formula; symmetry; theory; volume [Å³/atom]
CdF₈IrNa₂; Cmmm; r²SCAN; 14.3
CoFeSi₂Y; I4̄m2; r²SCAN; 14.7
Bi₂CuO₇V; P1̄; r2SCAN+U; 13.7
AuBaPdSr; Amm2; r²SCAN; 30.3
Al₂AuLaMg; Imm2; r²SCAN; 22.1
Fe₄Ir₅Zn; P4/mmm; r²SCAN; 13.4
C₈H₃Br₂NO₂; P1̄; r2SCAN+rVV10; 13.2
BaSr2Ga; Cmcm; r²SCAN; 43.4
S₃SrTh; Pnma; r2SCAN+rVV10; 25.2
CrVW₄; P4/mmm; r²SCAN; 14.7
C₁₄H₁₀N₂O₂; P1̄; r2SCAN+rVV10; 9.3
AsGeSb₂Y₄; P2/m; r2SCAN+rVV10; 27.1
CsTl(HF2)2; I422; r²SCAN; 16.8
Mg₃PoSe₂; Cc; r2SCAN+rVV10; 29.1
SrCaSn2P2; P4mm; r2SCAN+rVV10; 26.8
As₂HfSc; R3̄m; r²SCAN; 20.0
Li₃PaPu₂S₆; C2/m; r²SCAN; 21.5
Ge₄MgPd₃Y₂; P4̄m2; r²SCAN; 18.7
CGe₃Nd₅; P6₃/mcm; r²SCAN; 25.5
S₈Ti₅; Cm; r2SCAN+rVV10; 18.1
Ce₃N₆W; Cmc2₁; r²SCAN; 15.0
CsNaCeBr6; P-31c; r2SCAN+rVV10; 40.9
Ac₂BaO₆Rb₃; C2/m; r²SCAN; 21.6
Y4Mg; I4/mmm; r²SCAN; 31.2